First-principles data

methylated amorphous SiO2 (a model of SiOCH), with 2.8 Si-CH3 and 1.4 OH per nm², reaction CoCp(CO)2 → Co(C5H5)(CO)* + CO (CoCp(CO)2 = dicarbonyl(cyclopentadienyl)cobalt) at a full inhibitor layer of acetic acid (bound by AcOH + OH* → C2H3O2* + H2O; 0.7 per nm²), 1.45 nm² cell
functional: HSE06-D3(BJ)//r²SCAN+rVV10
remark: not checked against measurements; one patch of a glass that a learned potential made; the slab may have a lower form
ΔE_r for forming the adsorbed products from the non-interacting reactants: 1.05 eV
net reaction energy with reactants and products at infinite separation: 1.31 eV